| Compound | Space group | Case | Theory | Remark | Result |
|---|---|---|---|---|---|
| Pt<sub>2</sub>Cu<sub>2</sub>Zn | R-3m | - | r2SCAN+rVV10 | - | E<sub>f</sub> -0.1 eV atom⁻¹ |
| La4Tl2O | I4/mmm | - | DFT (PBEsol) | without LO-TO splitting | maximum zone-center phonon frequency (no LO-TO splitting) 346 cm^-1 |
| orthorhombic CaZrO3 | Pnma | at 12 GPa | DD-r2SCANH | - | theoretical band-gap energy 6.6 eV |
| FeGa<sub>6</sub>Ge<sub>2</sub> | P-62m | - | DFT (r2SCAN) | - | bulk elastic modulus 82 GPa |
| Mn<sub>2</sub>Ni<sub>2</sub>PdCu | I4/mmm | I4/mmm chemical order, 67% hetero-pairs | DFT (PBEsol) | - | mean density of states in a window of roughly ±0.4 eV centred on E<sub>F</sub> 0.636 states/eV per atom; spin polarization around the Fermi energy -0.38 %; maximum site-projected spin moment 3.473 Bohr magnetons |
| RuPtAgAl | F-43m | - | AM05 | - | avg. Fermi velocity v<sub>F</sub> 2.377 10⁵ m/s; spin polarization around the Fermi energy -16.74 %; maximum site-projected spin moment 0.450 Bohr magnetons |
| AgNi<sub>3</sub>Au<sub>3</sub>In<sub>3</sub> | P3m1 | - | DFT (PBEsol) | - | volume 17 Å3/atom |
| Kr | P6<sub>3</sub>/mmc | -1% [1-100] uniaxial strain | DFT (LDA) | - | lowest zone-centre optic mode frequency (negative when imaginary) 29.48 cm^-1 |
| In<sub>2</sub>AsPS<sub>6</sub> | Pmmm | - | N12-SX | - | theoretical band-gap energy 2.0 eV |
| MgAu<sub>5</sub>Hg<sub>2</sub> | I4/mmm | - | hybrid DFT (HSE06) | - | theoretical band-gap energy 0.0 eV |
| ScAl<sub>6</sub>GaN<sub>8</sub> | P3m1 | - | hybrid DFT (HSE06) | - | theoretical band-gap energy 4.0 eV |
| cesium hexabromotungstate(IV) | Fm3̄m | - | PBEsol+SOC | - | mean density of states in a window of roughly ±0.2 eV centred on E<sub>F</sub> 0.981 states/eV per atom |